DFT results

| compound | symmetry | case | theory | remark | result | lab value |
|---|---|---|---|---|---|---|
| rhombohedral Fe₃Rh₄Si | R3̄m, no. 166 | - | DFT-r2SCAN | - | density 9.60 g/cm3; decomposition energy (negative if stable) 19 meV per atom; cohesive energy per atom 5.46 eV atom⁻¹; DOS at the Fermi level 0.51 per eV per atom | - |
| monoclinic DyO₆RuSr₂ | C2/m, no. 12 | (111̄)-oriented surface | band alignment (HSE06, as a correction to r2SCAN+rVV10) | from the mean of two faces 1.0 eV apart | HSE06 min(CBO, VBO) vs. InP -0.41 eV | - |
| orthorhombic GaSe₃Y | Cmc2₁, no. 36 | (010)-oriented surface | band alignment in G0W0 (on r2SCAN's bands) | - | IP (G0W0) 7.34 eV; G0W0 electron affinity of the most stable surface 4.73 eV | - |
| orthorhombic Dy₃Fe₂Si₃ | Cmcm, no. 63 | (010)-oriented surface | DFT-r2SCAN | - | vacuum work function 2.73 eV | - |
| α-PbO2 | Pbcn | - | r2SCAN+rVV10 | - | bulk modulus 125 GPa | bulk modulus = 141 GPa (II) |
| hexagonal CSiTa₂ | P6₃/mmc, no. 194 | - | DFT-r2SCAN | - | elongation of the crystal's equilibrium form 1.27; flatness of the Wulff polyhedron 1; area fraction of the dominant facet family in the Wulff shape 44 %; area-weighted mean surface energy from the Wulff construction 2.272 J m-2; formation energy at a particle size of 5 nm -0.321 eV atom⁻¹; equilibrium morphology sphericity 0.94 | - |
| tetragonal FeNbO₄ (iron orthoniobate) | I4₁md, no. 109 | - | DFT-r2SCAN | - | formation energy per atom -2.36 eV atom⁻¹ | - |
| tetragonal Mn₂Rh | I4/mmm, no. 139 | (001)-oriented surface, sites: 1 | RPA, on RPBE's structures | - | hydrogen adsorption energy in the random phase approximation -0.33 eV | - |
| orthorhombic Ag₃Pd₂Y₃ | Cmcm, no. 63 | (010)-oriented surface | r2SCAN+rVV10 | - | vacuum work function 3.23 eV | - |
| Hf3SnN2 | P63/mmc | (10-10) surface | RPBE | on (10−10), next to Hf and Sn | RPBE energy barrier for dissociative chemisorption of N₂(g) 0.91 eV; ΔE‡(N₂* dissociation, RPBE) 1.56 eV; RPBE transition-state energy for N₂ dissociation 0.91 eV | - |
| orthorhombic HgMg₂Te₃ | Cmc2₁, no. 36 | - | G0W0 from r2SCAN (with r2SCAN's spin-orbit coupling added) | - | calculated lowest direct energy gap at the G0W0 level including spin–orbit interaction 2.32 eV; calculated Eg,dir − Eg (G0W0+SOC) 0.00 eV | - |
| monoclinic BiS₆Sc₃ | P2₁/m, no. 11 | - | DFT-r2SCAN | - | bulk modulus 74 GPa | - |